DFT results

r2SCAN on HSE06 geometries run on hexagonal lanthanum sesquioxide in P-3m1, C atom occupying a La lattice site, charge +3, spin 1, about C1 symmetry, nucleus: C with 3 O at 1.28 to 1.31 Å and 2 La at 3.10 to 3.21 Å, part of the defect, 3.82 Å from the atom with the most spin (remark: a lower, rearranged state exists; not fully relaxed; in a test radical the isotropic part was over 25% off the all-electron value) finished: isotropic ¹³C hyperfine coupling constant = -2.72 MHz, anisotropic ¹³C HFC A_aniso (A∥ = A_iso + 2A_aniso) = 0.38 MHz
DD-PBE0 run on one added water molecule (whole or as two hydroxyls) in amorphous In-Zn oxide (In:Zn = 1:2), at a site beside a void where it rests at charge 0 as two hydroxyls, with O bonded to Zn at 2.02 Å, In at 2.15 Å, In at 2.26 Å, and O bonded to Zn at 2.01 Å, Zn at 2.04 Å, In at 2.16 Å, Fermi level at the conduction band minimum, against water vapour (remark: a learned potential made the glass; not checked against measurements, and a related check on crystals missed; without dispersion; one site in one model) finished: formation energy in charge state 0 = -0.83 eV
r2SCAN run on scandium trialuminide (Al3Sc) in Pm-3m, Ti diffusing by the vacancy mechanism, on the Al sublattice, in a pair with one Al vacancy (remark: not checked against measurements) finished: vacancy–solute binding energy, positive for attraction = 0.06 eV
transition-state theory on r2SCAN+rVV10 run on clean Ru(0001), reaction Hf(NMe2)4 → Hf(NMe2)3* + NMe2* (Hf(NMe2)4 = tetrakis(dimethylamido)hafnium) at a full inhibitor layer of ethanol (bound by EtOH → C2H5O* + ½ H2; 5.7 per nm²), less one molecule per cell,, A = 1.57 nm², P = 10 Pa (remark: not checked against measurements; an unconfirmed saddle; the inhibitors move aside, over an unknown barrier; with estimated vibrations) finished: log10 of the frequency factor for reaction of the adsorbed molecule in s⁻¹ at 250 °C = 8.6, log10 of the forward rate constant from the adsorbed state (s⁻¹) at 250 °C = -0.3